Computed values

the reaction Ni(dmap)2* → Ni(CH3N(CH3)CH2C(CH3)O)(dmap)* + H* on Ni/Si-terminated NiSi(111) precovered with 2.6 H per nm², 1.54 nm² cell, dmap: 1-dimethylamino-2-propoxide; rev-vdW-DF2 (remark: this method missed its lab check on clean surfaces' barriers; the layer rearranges into a higher form than its reference, and a lower one may exist); forward activation barrier from the adsorbed reactant: 1.76 eV; apparent activation barrier, referenced to the gas-phase reactant: -2.23 eV
H$_2$O* → OH* + H* step on an Rh(111) slab with 2.5 Me-amd per nm² already adsorbed, 1.57 nm² cell, Me-amd: N,N'-dimethylacetamidinate; RPBE//rev-vdW-DF2; forward activation barrier from the adsorbed reactant: 1.28 eV; reverse barrier referenced to the products adsorbed separately: 0.92 eV
reaction CH* → C* + H* on Al-terminated Al3Ti(110) precovered with 10.7 C per nm², 1.4 nm² cell; rev-vdW-DF2 (remark: this method missed its lab check on clean surfaces' barriers; the surface itself rearranges; the layer rearranges into a lower form than its reference; an adsorbed state may be short-lived; the layer has a lower arrangement that the search missed; counts from the reactant's rearranged layer; may include a further rebuilding of the surface); forward activation barrier from the adsorbed reactant: 1.36 eV
N$_2$O* → N$_2$* + O* on Ru(0001) precovered with 1.3 cod nm⁻², 1.59 nm² cell, cod: 1,5-cyclooctadiene; r2SCAN+rVV10//rev-vdW-DF2 (remark: the same calculation in rev-vdW-DF2 missed its lab check on clean surfaces' barriers); forward activation barrier from the adsorbed reactant: 0.16 eV; reverse barrier referenced to the products adsorbed separately: 2.94 eV; apparent activation barrier, referenced to the gas-phase reactant: -1.48 eV
decomposition of adsorbed CH$_3$N(CH)CH to adsorbed CH$_3$NCH and adsorbed CH on the Pt(111) surface; optB88-vdW//rev-vdW-DF2 (remark: the same calculation in rev-vdW-DF2 missed its lab check); forward activation barrier from the adsorbed reactant: 1.09 eV
elementary step CH$_3$CH$_2$CH$_2$CH$_2$* → CH$_3$CH$_2$CH$_2$CH* + H* on the Al/Cu-terminated θ-CuAl$_2$(101) surface; r2SCAN+rVV10//rev-vdW-DF2 (remark: the same calculation in rev-vdW-DF2 missed its lab check); forward activation barrier from the adsorbed reactant: 1.26 eV
cleavage of hydrogen from surface-bound CH$_2$CH$_2$NCH$_2$, with CH$_2$CHNCH$_2$ and H both staying adsorbed, on Ni$_2$Al$_3$(10$\bar{1}$1) terminated by aluminum; rev-vdW-DF2 (remark: this method missed its lab check); forward activation barrier from the adsorbed reactant: 0.37 eV
SiH$_3$N(CH$_3$)$_2$_ad → N(CH$_3$)$_2$_ad + SiH$_3$_ad on Co-precovered CoSi$_2$(111) (Si-term., 5.4 Co_ad/nm²), 1.12 nm² cell; optB88-vdW//rev-vdW-DF2 (remark: the same calculation in rev-vdW-DF2 missed its lab check on clean surfaces' barriers; an adsorbed state may be short-lived; it may split as it lands); forward activation barrier from the adsorbed reactant: 1.39 eV
MoF$_6$* → MoF$_5$* + F* on Cl-precovered, Si-terminated Mo$_3$Si(110) (7.4 Cl/nm²), 1.35 nm² cell; rev-vdW-DF2 (remark: this method missed its lab check on clean surfaces' barriers; the layer rearranges into a higher form than its reference, and a lower one may exist); forward activation barrier from the adsorbed reactant: 0.16 eV
reaction SiH3N(CH3)2* → N(CH3)2* + SiH3* on Si-terminated IrSi(011) (axes b < a < c) precovered with 2.5 CH2CHCH2 per nm², 1.57 nm² cell; RPBE//rev-vdW-DF2 (remark: the layer rearranges into a higher form than its reference, and a lower one may exist; it may split as it lands; the path may rise further; only an estimate, as no saddle converged; the reactant is unbound in this method, so this means little); forward activation barrier from the adsorbed reactant: 0.31 eV
CH$_3$CHC(ads) → CH$_2$CHC(ads) + H(ads) on Al-terminated D023-ZrAl$_3$(110); optB88-vdW//rev-vdW-DF2 (remark: the same calculation in rev-vdW-DF2 missed its lab check); forward activation barrier from the adsorbed reactant: 1.24 eV
dissociation of adsorbed MoCl$_4$ into MoCl$_3$* and Cl* on Si-terminated MoSi$_2$(112) (tetragonal phase) bearing 6.5 CH$_3$ per nm², 1.24 nm² cell; rev-vdW-DF2 (remark: this method missed its lab check on clean surfaces' barriers; the surface itself rearranges; the layer rearranges into a higher form than its reference, and a lower one may exist; the layer has a lower arrangement that the search missed; may include a further rebuilding of the surface); forward activation barrier from the adsorbed reactant: 0.34 eV
surface reaction Al(CH$_3$)$_3$(ads) → Al(CH$_3$)$_2$(ads) + CH$_3$(ads) on (CH$_3$)$_3$CN-covered Mo(110) (2.9 (CH$_3$)$_3$CN per nm²), 1.75 nm² cell; optB88-vdW//rev-vdW-DF2 (remark: the same calculation in rev-vdW-DF2 missed its lab check on clean surfaces' barriers; an adsorbed state may be short-lived); forward activation barrier from the adsorbed reactant: 0.15 eV
Cl loss from SiCl$_4$* to give SiCl$_3$* and Cl* on the Si-terminated (111) facet of NiSi$_2$ already carrying 13.0 Si adatoms per nm², 1.15 nm² cell; optB88-vdW//rev-vdW-DF2 (remark: the same calculation in rev-vdW-DF2 missed its lab check on clean surfaces' barriers; the saddle is mainly another motion than the bond's breaking); forward activation barrier from the adsorbed reactant: 0.50 eV; apparent activation barrier, referenced to the gas-phase reactant: -0.10 eV; ΔE$_{TS}$ relative to the clean surface (gas-phase reference for both): -0.20 eV
the reaction Ir(CH2CHCH)* → Ir* + CH2CHCH* on Al/Ir-terminated IrAl(110) precovered with 5.9 Al(CH3) per nm², 1.02 nm² cell; rev-vdW-DF2 (remark: this method missed its lab check on clean surfaces' barriers; the layer rearranges into a higher form than its reference, and a lower one may exist; an adsorbed state may be short-lived; the saddle is mainly another motion than the bond's breaking); forward activation barrier from the adsorbed reactant: 1.98 eV
the reaction CHCHCHCHC* → CCHCHCHC* + H* on Al/Ru-terminated RuAl(110); r2SCAN+rVV10//rev-vdW-DF2 (remark: the same calculation in rev-vdW-DF2 missed its lab check; the slab's lower magnetic state isn't used); forward activation barrier from the adsorbed reactant: 0.01 eV
splitting of surface-bound CH$_3$CH$_2$I into surface-bound CH$_2$CH$_2$I and H on the iridium (111) surface already carrying 1.9 ethylcyclopentadienyl ligands per square nanometer, 1.61 nm² cell; r2SCAN+rVV10//rev-vdW-DF2 (remark: the same calculation in rev-vdW-DF2 missed its lab check on clean surfaces' barriers; further bonds break past the saddle); forward activation barrier from the adsorbed reactant: 0.29 eV; reverse barrier referenced to the products adsorbed separately: 0.35 eV
H loss from N(CH$_3$)$_2$* to give CH$_3$NCH$_2$* and H* on the Si-terminated (10$\bar{1}$2) facet of TaSi$_2$ already carrying 11.8 Si adatoms per nm², 1.53 nm² cell; RPBE//rev-vdW-DF2; forward activation barrier from the adsorbed reactant: 1.61 eV; reverse barrier referenced to the products adsorbed separately: 1.71 eV; ΔE$_{TS}$ relative to the clean surface (gas-phase reference for both): -0.17 eV
the reaction cyclo[CH(SiH3)CHCHCHCH]* → (Cp)* + SiH3* on Si-terminated ZrSi2(021) (axes c < a < b); RPBE//rev-vdW-DF2; forward activation barrier from the adsorbed reactant: 0.84 eV; apparent activation barrier, referenced to the gas-phase reactant: 0.83 eV
reaction Hf(MeCp)2(NH2)* → Hf(MeCp)(NH2)* + (MeCp)* on Hf/N-terminated HfN(100); rev-vdW-DF2 (remark: this method missed its lab check; only an estimate, as no saddle converged); forward activation barrier from the adsorbed reactant: 0.26 eV
elementary step SiH$_2$I$_2$(ads) → SiH$_2$I(ads) + I(ads) on CO-precovered (5.7 nm⁻²) δ-Ni$_2$Si(100) with Ni termination, indexed in the b < a < c setting, 1.05 nm² cell; r2SCAN+rVV10//rev-vdW-DF2 (remark: the same calculation in rev-vdW-DF2 missed its lab check on clean surfaces' barriers; the layer rearranges into a higher form than its reference, and a lower one may exist; it may split as it lands); forward activation barrier from the adsorbed reactant: 0.54 eV
dissociation of adsorbed WF$_6$ into WF$_5$* and F* on Si-terminated WSi$_2$(112) (tetragonal phase) bearing 3.2 N(CH$_3$)$_2$ per nm², 1.24 nm² cell; RPBE//rev-vdW-DF2 (remark: the reactant is unbound in this method, so this means little); forward activation barrier from the adsorbed reactant: 0.56 eV
elementary step Ni(CO)$_3$* + * → Ni(CO)$_2$* + CO* on Al-terminated NiAl(100); optB88-vdW//rev-vdW-DF2 (remark: the same calculation in rev-vdW-DF2 missed its lab check); forward activation barrier from the adsorbed reactant: 0.02 eV
reaction SiH3Cl* → SiH3* + Cl* on Si-terminated MnP-type RhSi(011) (axes b < a < c) precovered with 4.4 CH2CHCH2 per nm², 1.58 nm² cell; RPBE//rev-vdW-DF2 (remark: an adsorbed state may be short-lived; the layer rearranges into a higher form than its reference, and a lower one may exist; the path may rise further; only an estimate, as no saddle converged; the reactant is unbound in this method, so this means little); forward activation barrier from the adsorbed reactant: 2.13 eV
the reaction SiCl2* → SiCl* + Cl* on Sc/Si-terminated ScSi(010) (axes c < a < b); optB88-vdW//rev-vdW-DF2 (remark: the same calculation in rev-vdW-DF2 missed its lab check; the saddle is mainly another motion than the bond's breaking); forward activation barrier from the adsorbed reactant: 0.01 eV; apparent activation barrier, referenced to the gas-phase reactant: -3.28 eV
AlI$_3$* → AlI$_2$* + I* on Al/Sc-terminated Al$_3$Sc(111) with 3.0 (Cp) per nm² already adsorbed, 2.03 nm² cell; optB88-vdW//rev-vdW-DF2 (remark: the same calculation in rev-vdW-DF2 missed its lab check on clean surfaces' barriers; an adsorbed state may be short-lived; may include a further rebuilding of the surface); forward activation barrier from the adsorbed reactant: 0.47 eV
TiSi$_2$(131) surface step CH$_3$CH$_2$CH$_2$(ad) → CH$_3$CHCH$_2$(ad) + H(ad) (Strukturbericht C54, Si/Ti-terminated, cell edges a < b < c); rev-vdW-DF2 (remark: this method missed its lab check); forward activation barrier from the adsorbed reactant: 0.64 eV
dissociation of Mo(NH$_2$)(HI)I$_3$* into Mo(NH$_2$)I$_3$* and HI* on Mo/N-terminated β-Mo$_2$N(001); r2SCAN+rVV10//rev-vdW-DF2 (remark: the same calculation in rev-vdW-DF2 missed its lab check; the program warned about an electronic state; may include the slab's own magnetism; only an estimate, as no saddle converged; the top lies below the separated reactants or products); forward activation barrier from the adsorbed reactant: -0.03 eV
surface reaction CH$_3$CO* → CH$_3$C* + O* over η2-CuAl(001) (Al/Cu termination, b < c < a setting); RPBE//rev-vdW-DF2; forward activation barrier from the adsorbed reactant: 0.98 eV
dissociation of SiFI2* into SiI2* and F* on the Si-terminated HfSi(210) surface (lattice parameters b < c < a); rev-vdW-DF2 (remark: this method missed its lab check); forward activation barrier from the adsorbed reactant: 0.68 eV